With r²SCAN, we obtain for an In atom (bonded to 5 O and 1 H; to 6 O without the defect; 2.30 Å from the defect) at an O vacancy holding one H (charge +1; as H on metal; the missing O was bonded to 3 In and 1 Zn; nearest metals In at 2.2 Å, In at 2.5 Å, Zn at 2.5 Å, In at 2.5 Å and In at 3.0 Å) in amorphous oxide with a metal composition of In:Ga:Zn = 1:3:6 (remark: such values missed their lab check, which had only other elements; a learned potential made the glass; the sign means little, as η is near 1) an indium-115 quadrupolar coupling C_Q of 188 MHz and an electric field gradient asymmetry parameter of 0.92.
With rev-vdW-DF2, we obtain for Si2H6 adsorbed on Si-terminated MnP-type RhSi(011) (axes b < a < c) precovered with 8.8 Cl per nm² (1.58 nm² cell) (remark: an adsorbed state may be short-lived) a q_Bader(ads) of 0.02 e, an adsorption-induced work function change of 0.03 eV and a highest unscaled harmonic adsorbate frequency ω_max of 2171 cm^-1.
With PBEsol, we obtain for the band of the symmetric W-F stretch of F bonded to Ru and W (one mode per cell) at the reacting site after the step WF5* → WF4* + F* (earlier: WF6 dissociates at its bond to F) on bare Ru(0001) (1.0 nm² cell) (remark: the product may have lower forms) an average length of the bonds undergoing the stretching vibration of 1.937 Å.
Calculations on SiCl4(ads) → SiCl3(ads) + Cl(ads) on TaSi2(10-12) (Si termination, Ta precoverage 17.7 nm⁻²) (supercell area of 1.53 nm²) with harmonic transition-state theory on r2SCAN+rVV10//rev-vdW-DF2 (remark: the same calculation in rev-vdW-DF2 missed its lab check on clean surfaces' barriers; the surface itself rearranges; an adsorbed state may be short-lived; it may split as it lands; the layer has a lower arrangement that the search missed; the path may rise further; only an estimate, as no saddle converged; may be too fast, as any rise to the separated fragments isn't counted; further bonds break past the saddle) yield a log10(k_f/s⁻¹) at 200 °C of 11.6, a log10(k_f/s⁻¹) at 300 °C of 11.8 and a log10(k_f/s⁻¹) at 400 °C of 12.0.